Calculated properties

Q: What does DD-r2SCAN give for N on O's site in Cu2O (Pn-3m) (net spin 1 μB at charge 0 and 0 μB at charge -1) (remark: such barriers missed their lab check, and real ones can be far lower)?
A: The Marcus capture barrier (hole capture at charge -1) is 1.46 eV.

Q: What does HISS give for the sulfur-vacancy pair (SO–VGa) in β-gallium(III) oxide (with the Ga site 4-coordinated by O (⟨d⟩ = 1.84 Å) and the O site 3-coordinated by Ga (⟨d⟩ = 1.87 Å), net spin moment 0 μ_B at q = +3, 1 μ_B at q = +2) (remark: it has rearranged away from the named sites; the same atoms are lower as another defect; one charge is never the lowest (negative U); the host also self-traps holes; from an extrapolated curve; such barriers missed their lab check, and real ones can be far lower)?
A: The Marcus capture barrier (hole capture at charge +2) is 0.75 eV.

Task: estimate the HISS result for nitrogen at the oxygen position (NO) in magnesium oxide (MgO) (total spin moment of 2 μB in the +1 charge state and 1 μB in the 0 charge state) (remark: such barriers missed their lab check, and real ones can be far lower).
Answer: Marcus capture barrier (hole capture at charge 0) 0.02 eV

Q: What does DD-r2SCAN give for the boron-vacancy pair (BSi–VSi) in zinc-blende SiGe (ordered compound, not a random alloy, M_tot(q = 0) = 1 μB, M_tot(q = -1) = 2 μB) (remark: the spin is unsure; such barriers missed their lab check, and real ones can be far lower)?
A: The Marcus capture barrier (electron capture at charge 0) is 1.05 eV and the Marcus capture barrier (hole capture at charge -1) is 0.16 eV.

Q: What does HISS give for Si on Ga's site next to a vacancy of In in InGaZnO4 (P2/m) (with its cations ordered, on the In site with 6 O neighbours at a mean 2.19 Å, net spin 2 μB at charge 0 and 1 μB at charge -1) (remark: one charge is never the lowest (negative U); the same atoms are lower as another defect; such barriers missed their lab check, and real ones can be far lower)?
A: The Marcus capture barrier (electron capture at charge 0) is 0.24 eV and the Marcus capture barrier (hole capture at charge -1) is 0.02 eV.

Q: What does HSE give for platinum at the silicon position (PtSi) in 3C-silicon carbide (F4̄3m, #216) (total spin moment of 0 μB in the +2 charge state and 1 μB in the +1 charge state) (remark: the same atoms are lower as another defect; the carrier changes its orbital on the way; such barriers missed their lab check, and real ones can be far lower)?
A: The Marcus capture barrier (electron capture at charge +2) is 1.34 eV, the classical capture barrier from the configuration-coordinate curves (hole capture at charge +1) is 0.17 eV and the Marcus capture barrier (hole capture at charge +1) is 0.14 eV.

Q: What does HISS give for rhenium at the indium position (ReIn) in cubic indium(III) oxide (In site surrounded by 6 O atoms averaging 2.19 Å away, m_tot(q = +3) = 1 μB, m_tot(q = +2) = 2 μB) (remark: the host also self-traps holes; such barriers missed their lab check, and real ones can be far lower)?
A: The Marcus capture barrier (hole capture at charge +2) is 0.11 eV.

Task: estimate the DD-r2SCAN result for carbon at the silicon position (CSi) in β-silicon nitride (total spin moment of 0 μB in the 0 charge state and 1 μB in the -1 charge state) (remark: one charge is never the lowest (negative U); the carrier changes its orbital on the way; such barriers missed their lab check, and real ones can be far lower).
Answer: Marcus capture barrier (electron capture at charge 0) 0.03 eV and Marcus capture barrier (hole capture at charge -1) 1.06 eV

Task: estimate the DD-r2SCAN result for the magnesium-vacancy pair (MgZn–VO) in zinc oxide (ZnO) (total spin moment of 1 μB in the +1 charge state and 0 μB in the 0 charge state) (remark: one charge is never the lowest (negative U); the pair isn't bound at some charges; such barriers missed their lab check, and real ones can be far lower).
Answer: Marcus capture barrier (electron capture at charge +1) 0.00 eV, classical capture barrier from the configuration-coordinate curves (hole capture at charge 0) 0.23 eV and Marcus capture barrier (hole capture at charge 0) 0.16 eV

Q: What does HISS give for tin at the arsenic position (SnAs) in gallium arsenide (GaAs) (total spin moment of 1 μB in the 0 charge state and 0 μB in the -1 charge state) (remark: from an extrapolated curve; such barriers missed their lab check, and real ones can be far lower)?
A: The Marcus capture barrier (electron capture at charge 0) is 1.91 eV, the classical capture barrier from the configuration-coordinate curves (hole capture at charge -1) is 0.05 eV and the Marcus capture barrier (hole capture at charge -1) is 0.01 eV.

Q: What does HSE give for the germanium-vacancy pair (GeGa–VGa) in gallium nitride (GaN) (total spin moment of 2 μB in the 0 charge state and 1 μB in the -1 charge state) (remark: other motions may carry the capture; the carrier moves to other atoms on the way, and a lower barrier may exist; such barriers missed their lab check, and real ones can be far lower)?
A: The Marcus capture barrier (hole capture at charge -1) is 0.37 eV.

Q: What does HISS give for the fluorine-magnesium pair (FO–MgSi) in alpha-quartz silica (P3₂21, #154) (total spin moment of 1 μB in the 0 charge state and 0 μB in the -1 charge state) (remark: the carrier changes its orbital on the way; such barriers missed their lab check, and real ones can be far lower)?
A: The Marcus capture barrier (hole capture at charge -1) is 0.17 eV.

Q: What does HSE give for the zinc-zinc pair (ZnSi–ZnSi) in silicon (Si) (total spin moment of 1 μB in the -1 charge state and 0 μB in the -2 charge state) (remark: other motions may carry the capture; such barriers missed their lab check, and real ones can be far lower)?
A: The Marcus capture barrier (hole capture at charge -2) is 1.39 eV.